Computed values

According to HISS, an O vacancy near the interface of SiO2 with the polar basal-plane faces of 4H-SiC, model 3 (3.2 Å into the amorphous SiO2 from interface 1, the Si face (0001) of 4H-SiC against SiO2, site bonded to 2 Si) (remark: one site in one model; one charge is only metastable; the same calculation in HSE06 missed its lab check) has a trap energy E_T − E_V for the +1/0 transition, with E_V of 4H-SiC of -0.39 eV, a trap energy E_T − E_V for the 0/-1 transition, with E_V of 4H-SiC of 6.09 eV, a trap energy E_T − E_V for the 0/-2 transition, with E_V of 4H-SiC of 5.11 eV and a trap energy E_T − E_V for the -1/-2 transition, with E_V of 4H-SiC of 4.13 eV.